{"compound": "Co₃YSi₂", "space_group": "Imma, no. 74", "method": "r²SCAN", "width of the photon-energy range with hyperbolic dispersion [eV]": 0.00, "interband ε2 averaged over 800–2500 nm": 35}